[EAM (force field)] Co2Pd2Ni3 [Imm2, no. 44], (100) facet, t_film = 6.4 Å: surface energy σ = 1.94 J/m²
[r²SCAN+D3(BJ)] YCuBi2 [P4/nmm, no. 129], (100) facet, t_film = 9.0 Å: surface energy σ = 0.90 J/m²
[PBEsol] Ba3CuIn [C2/m, no. 12], (110) facet, t_film = 8.4 Å: surface energy σ = 0.38 J/m²
[SevenNet-0 (machine-learned potential)] ScRhAu2 [I4/mmm, no. 139], (100) facet, t_film = 3.9 Å: surface energy σ = 1.20 J/m²
[HSE06] Zr5NbC6 [C2/m], (010) surface, 14.7 Å film (remark: doubtful: it includes the strain energy of another functional's geometry): surface energy σ = 3.44 J/m²
[PET-OMAD-S (machine-learned potential)] HfAgCuIn [F-43m, no. 216], (110) facet, t_film = 9.2 Å: surface energy σ = 1.26 J/m²
[LDA] Ca2N2I [C2/c, no. 15], (010) facet, t_film = 6.1 Å (remark: doubtful: it includes the strain energy of another functional's geometry): surface energy σ = 0.72 J/m²
[LDA] RhCo4 [I4/mmm, no. 139], (101) facet, t_film = 10.1 Å (remark: doubtful: it includes the strain energy of another functional's geometry): surface energy σ = 3.25 J/m²
[HSE06] Ru4GeSi3 [P4/mmm], (110) surface, 4.1 Å film (remark: doubtful: it includes the strain energy of another functional's geometry): surface energy σ = 1.95 J/m²
[MACE-MPA-0 (machine-learned potential)] Sc5CN4 [I4/m, no. 87], (001) facet, t_film = 9.0 Å: surface energy σ = 1.27 J/m²
[HSE06] ZrNb3CN3 [P3m1, no. 156], (11-20) facet, t_film = 7.6 Å (remark: doubtful: it includes the strain energy of another functional's geometry): surface energy σ = 2.83 J/m²
[PBEsol] TaNbInC [P-6m2, no. 187], (11-20) facet, t_film = 6.3 Å: surface energy σ = 2.53 J/m²
[HSE12] Mn2CuAs2O8 [P-1, no. 2], (001) facet, t_film = 18.5 Å (remark: doubtful: it includes the strain energy of another functional's geometry): surface energy σ = 0.35 J/m²
[PBEsol] ScRhCuAl [F-43m, no. 216], (110) facet, t_film = 13.1 Å: surface energy σ = 1.54 J/m²
[PET-OMAD-S (machine-learned potential)] LaRhAgGa2 [P4/nmm, no. 129], (100) facet, t_film = 6.5 Å: surface energy σ = 1.07 J/m²
[HISS+SOC] PtAl4Ge [P4/mmm], (101) surface, 10.3 Å film (remark: doubtful: it includes the strain energy of another functional's geometry): surface energy σ = 1.00 J/m²
[r²SCAN+SOC] WIr8 [I4/mmm, no. 139], (001) facet, t_film = 3.8 Å (remark: doubtful: it includes the strain energy of another functional's geometry): surface energy σ = 3.21 J/m²
[PBEsol] Ni2CuAl [I4/mmm, no. 139], (100) facet, t_film = 3.7 Å: surface energy σ = 2.27 J/m²
[PBEsol] MgY2Se3 [I4/mmm], (001) surface, 8.6 Å film: surface energy σ = 0.87 J/m²
[PBEsol] BaPtGe [P213, no. 198], (001) facet, t_film = 13.5 Å: surface energy σ = 1.01 J/m²
[PBEsol] TiCoNiZn [I-4m2, no. 119], (100) facet, t_film = 5.8 Å: surface energy σ = 2.42 J/m²
[mBEEF] YCuOSe [P4/nmm, no. 129], (100) facet, t_film = 3.8 Å (remark: doubtful: it includes the strain energy of another functional's geometry): surface energy σ = 0.56 J/m²
[PBEsol] CaMg5As4 [P-3m1], (11-20) surface, 8.6 Å film: surface energy σ = 0.85 J/m²
[PBEsol] UGe3 [Pm-3m], (111) surface, 7.2 Å film: surface energy σ = 1.38 J/m²
[r2SCAN] Co3Cu [P4/mmm, no. 123], (110) facet, t_film = 3.5 Å (remark: doubtful: it includes the strain energy of another functional's geometry): surface energy σ = 2.24 J/m²
[HSE06] Y6CoBr10 [P-1, no. 2], (010) facet, t_film = 8.0 Å: surface energy σ = 0.07 J/m²
[PBEsol] CrRh2 [I41/amd, no. 141], (001) facet, t_film = 16.9 Å: surface energy σ = 2.96 J/m²
[r2SCAN] TaB2 [I41/amd, no. 141], (100) facet, t_film = 7.9 Å: surface energy σ = 2.51 J/m²
[PET-MAD-S 1.6 (machine-learned potential)] MgAgCu2 [I4/mmm, no. 139], (100) facet, t_film = 9.6 Å: surface energy σ = 1.23 J/m²
[vdW-DF-C09] SrAg2InGa [Imm2, no. 44], (010) facet, t_film = 6.7 Å (remark: doubtful: it includes the strain energy of another functional's geometry): surface energy σ = 1.06 J/m²
[vdW-DF3-opt1] Hf6CuTe2 [P-62m, no. 189], (10-10) facet, t_film = 6.5 Å (remark: doubtful: it includes the strain energy of another functional's geometry): surface energy σ = 1.46 J/m²
[HSE06] ScTeSe [Cmcm, no. 63], (010) facet, t_film = 14.5 Å (remark: doubtful: it includes the strain energy of another functional's geometry): surface energy σ = 0.64 J/m²